First-principles data

Q: What does r2SCAN give for B5P3AsSb (R3m, No. 160)?
A: The density ρ is 4.285 g/cm³, the ⟨d_NN⟩ is 1.999 Å, the unit-cell edge length a is 3.350 Å, the unit-cell edge length c is 41.11 Å and the mean bond length between the B site and its 4 nearest neighbours is 2.055 Å.

Task: estimate the PBE result for TaGeC2 (P3m1, No. 156) (P3m1 order with 38% unlike pairs).
Answer: computed bandgap 0.00 eV

Q: What does MEAM (force field) give for TiN (titanium nitride) (remark: without LO-TO splitting)?
A: The highest phonon wavenumber at q = 0 (without LO–TO splitting) is 473 cm-1.

Task: estimate the PBE result for HfCo6Ge6 (hafnium cobalt germanide) (P6/mmm, No. 191).
Answer: unit-cell edge length a 5.058 Å, unit-cell edge length c 7.782 Å, density ρ 9.322 g/cm³ and ⟨d_NN⟩ 2.456 Å

Q: What does TPSS give for SrTiO3 (P4mm) (remark: doubtful: it includes the strain energy of another functional's geometry)?
A: The E − E(R3m) is 0.19 meV atom⁻¹.

Task: estimate the r²SCAN+rVV10 result for Ga2NBr (P-6m2, No. 187).
Answer: direction-averaged hole mass m_h (harmonic mean) 1.268 m_e

Q: What does MACE-MPA-0 (machine-learned potential) give for KLaRu2O6 (potassium lanthanum ruthenium oxide) (I-42m, No. 121) (+1.5% biaxial strain in the (001) plane, other dimensions held)?
A: The E_strained − E_unstrained is 5.841 meV atom⁻¹ and the mean in-plane normal stress in the tension-positive convention is 4.830 GPa.

Q: What does HSEsol give for Cd3O2S (P-3m1, No. 164)?
A: The computed bandgap is 0.00 eV.

Q: What does PBE give for beta-GaN (+1.2% biaxial strain in the (110) plane)?
A: The computed direct band gap is 1.262 eV.
When unstrained GaN (zincblende, F-43m) is measured, the band gap is 3.3 eV (0 K, direct).

Q: What does PBE give for hcp Pd (P6_3/mmc, No. 194) (remark: doubtful)?
A: The energy relative to the face-centred cubic (fcc) structure is 26.41 meV atom⁻¹.

Task: estimate the SevenNet-0 (machine-learned potential) result for HgMg3S4 (mercury magnesium sulfide) (P3m1, No. 156).
Answer: Hill shear modulus 18.27 GPa, polycrystalline Young's modulus (Hill) 48.93 GPa, C11 77.69 GPa, C12 42.08 GPa, C13 35.55 GPa and C33 75.22 GPa

Task: estimate the PBEsol result for SrCd4La intermetallic (F-43m, No. 216).
Answer: density ρ 7.298 g/cm³, ⟨d_NN⟩ 3.170 Å, unit-cell edge length a 8.506 Å and mean bond length between the Sr site and its 16 nearest neighbours 3.567 Å

Task: estimate the PBEsol result for Ga2AlAs3 (gallium aluminum arsenide) (P3m1, No. 156).
Answer: density ρ 4.764 g/cm³, ⟨d_NN⟩ 2.451 Å, unit-cell edge length a 4.007 Å, unit-cell edge length c 9.806 Å and mean bond length between the Ga site and its 4 nearest neighbours 2.453 Å

Task: estimate the SevenNet-l3i5 (machine-learned potential) result for Ba2RuTaO6 (barium ruthenium tantalum oxide) (P4/mmm, No. 123).
Answer: V/N 13.8 Å3/atom

Q: What does GFN1-xTB (tight binding) give for WMoS2Se2 (Cm) (+1.6% uniaxial strain along [010], other dimensions held)?
A: The E_strained − E_unstrained is 2.315 meV atom⁻¹ and the σ (uniaxial, tension positive) is 2.508 GPa.

Q: What does r2SCAN give for AlH3 (R-3c) (at 4.5 GPa) (remark: without LO-TO splitting)?
A: The highest phonon wavenumber at q = 0 (without LO–TO splitting) is 2105 cm-1.